According to DFT-r2SCAN, WMoC2 [P-6m2] has an ab-plane ρ × λ of 19.66 10⁻¹⁶ Ω m² and a product of resistivity and electron mean free path along the c direction of 25.42 10⁻¹⁶ Ω m².

According to DFT-r2SCAN, vanadium (V) [Im-3m] (uniaxially strained by +1.5% along [001], zero transverse strain) has an ab-plane ρ × λ of 3.542 10⁻¹⁶ Ω m², a product of resistivity and electron mean free path along the c direction of 3.603 10⁻¹⁶ Ω m², an energy relative to the unstrained structure of 2.347 meV/atom and a longitudinal stress in uniaxial tension (+) or compression (−) of 3.921 GPa.

At the DFT-PBEsol level, B2 ScAg [Pm-3m] (+2% uniaxial strain along [001]) shows an ab-plane ρ × λ of 10.39 10⁻¹⁶ Ω m², a product of resistivity and electron mean free path along the c direction of 9.641 10⁻¹⁶ Ω m², an energy relative to the unstrained structure of 0.491 meV/atom and a longitudinal stress in uniaxial tension (+) or compression (−) of 0.669 GPa.

At the DFT-PBEsol level, WC-type molybdenum monocarbide shows an ab-plane ρ × λ of 15.11 10⁻¹⁶ Ω m² and a product of resistivity and electron mean free path along the c direction of 18.43 10⁻¹⁶ Ω m².

At the revPBE+D3(BJ) level, hcp Li [P63/mmc] (-1.5% uniaxial strain along [0001]) shows an ab-plane ρ × λ of 8.754 10⁻¹⁶ Ω m² and a product of resistivity and electron mean free path along the c direction of 8.691 10⁻¹⁶ Ω m².

According to DFT-PBEsol, PtCu [P63/mmc] has an ab-plane ρ × λ of 7.404 10⁻¹⁶ Ω m² and a product of resistivity and electron mean free path along the c direction of 6.639 10⁻¹⁶ Ω m².

According to DFT-PBEsol, ScP2 [P6/mmm] has an ab-plane ρ × λ of 6.317 10⁻¹⁶ Ω m² and a product of resistivity and electron mean free path along the c direction of 13.32 10⁻¹⁶ Ω m².

According to DFT-r2SCAN, RuIrAgMo [P3m1] (keeping the RuIrAgCu lattice) has an ab-plane ρ × λ of 6.014 10⁻¹⁶ Ω m² and a product of resistivity and electron mean free path along the c direction of 14.31 10⁻¹⁶ Ω m².